PBEsol+SOC run on γ′-trinickel aluminide (space group #221) finished: net moment = 0.2 μB per atom [experiment: saturation moment per atom 0.0575 μB (L12)]